DFT results

Calculations on Ta3NbNi2 [Fd-3m] with DFT-r2SCAN yield a current spin polarisation (positive for majority spin) of 0.00 %, an ωp,min over all directions of 2.25 eV, a largest principal value of the plasma frequency tensor of 2.25 eV, a ρ0λ of 16.2 10⁻¹⁶ Ω m², a (ρλ)_min (best transport axis) of 16.2 10⁻¹⁶ Ω m² and a product of bulk resistivity and mean free path along the least favourable axis of 16.2 10⁻¹⁶ Ω m².